| Crystal | Space group | Case | Method | Remark | (+1/0) charge transition level above the VBM at +1.5% hydrostatic volume change [eV] | (+1/0) charge transition level above the VBM at +2% biaxial strain in the (001) plane [eV] | (+1/0) charge transition level above the VBM at -1% strain under uniaxial stress along [100], most favorable defect orientation [eV] | (+1/0) charge transition level above the VBM at +1% strain under uniaxial stress along [100], most favorable defect orientation [eV] |
|---|---|---|---|---|---|---|---|---|
| HfSiO4 | I41/amd | Si on Hf's site next to Ti on Hf's site, in its lowest form at each charge | HSE06 hybrid DFT | the supercell may bias an open shell's anisotropy; not checked against measurements | 0.788 | 0.807 | 0.812 | 0.774 |